First-principles data

wurtzite AlN [P6$_{3}$mc, No. 186], defect pair of a substitutional C impurity at the N site and a substitutional Li impurity at the Al site, lowest-energy configuration for each charge state
functional: hybrid DFT (HSE06)
remark: not checked against measurements
E(2−/−) - E$_{VBM}$: 2.27 eV
pressure coefficient of the (-1/-2) charge transition level with respect to the valence band edge: 8 meV/GPa
pressure derivative of the (-1/-2) level depth below the conduction-band minimum: 36 meV/GPa